DFT results

## WSi2 in I4/mmm, tetragonal, interstitial iridium diffusion
r²SCAN results
transition-state iridium magnetic moment: 0 μB
relaxation volume at the saddle point: 30.0 Å3
nearest iridium-silicon distance at the transition state: 2.27 Å
nearest iridium-tungsten distance at the transition state: 2.61 Å